First-principles data

Rb4Tc6S13 [C2/c] / HSE06 hybrid DFT / calculated smallest direct gap 1.70 eV / calculated Eg (with SOC) 1.69 eV